Calculated properties

BaPI (Cc) by PW91 → Voigt–Reuss–Hill shear modulus 8.99 GPa, Young's modulus (Voigt–Reuss–Hill average) 24.32 GPa
Lu2CuGa8 (P4/mmm) by PET-OMat-S (machine-learned potential) → Voigt–Reuss–Hill shear modulus 32.97 GPa, Young's modulus (Voigt–Reuss–Hill average) 85.70 GPa, c11 119.3 GPa, c12 36.29 GPa, c13 52.72 GPa, c33 121.7 GPa
Al by CHGNet 0.3.0 (machine-learned potential) → Voigt–Reuss–Hill shear modulus 9.46 GPa, Young's modulus (Voigt–Reuss–Hill average) 26.75 GPa, c11 60.98 GPa, c12 46.80 GPa, c44 11.48 GPa, VRH Poisson's ratio 0.413; vs measured: shear modulus 25 GPa, Young's modulus 70.3 GPa (293 K), C11 108.2 GPa (fcc, single crystal, 298 K), C12 61.3 GPa (cubic, single crystal, 298 K), C44 28.5 GPa (single crystal, 293 K, ultrasonic), Poisson's ratio 0.33 (>99.5% pure)
GeSi7C8 (R3m) by MACE-MPA-0 (machine-learned potential) → Voigt–Reuss–Hill shear modulus 152.5 GPa, Young's modulus (Voigt–Reuss–Hill average) 368.2 GPa, c11 435.4 GPa, c12 133.8 GPa, c13 61.12 GPa, c33 503.3 GPa
Nb2RuCo (P4/mmm) by MACE-MPA-0 (machine-learned potential) (remark: doubtful: it relaxed to a cell whose proportions differ from the given one's by over 8%) → Voigt–Reuss–Hill shear modulus 44.12 GPa, Young's modulus (Voigt–Reuss–Hill average) 123.4 GPa, VRH Poisson's ratio 0.398, longitudinal sound speed in the polycrystalline material 5.278 km/s, polycrystalline shear wave velocity 2.173 km/s, ΘD (elastic) 294.5 K
Sr2ScTaO6 (Amm2) by MACE-MPA-0 (machine-learned potential) → Voigt–Reuss–Hill shear modulus 68.65 GPa, Young's modulus (Voigt–Reuss–Hill average) 175.7 GPa
MgZnBr4 (P2/m) by MACE-MPA-0+D3(BJ) (machine-learned potential) → Voigt–Reuss–Hill shear modulus 13.18 GPa, Young's modulus (Voigt–Reuss–Hill average) 33.48 GPa, VRH Poisson's ratio 0.270
B2 IrAl (Pm-3m) by MACE-MPA-0 (machine-learned potential) → Voigt–Reuss–Hill shear modulus 109.7 GPa, Young's modulus (Voigt–Reuss–Hill average) 289.3 GPa, c11 374.2 GPa, c12 211.3 GPa, c44 133.9 GPa, VRH Poisson's ratio 0.318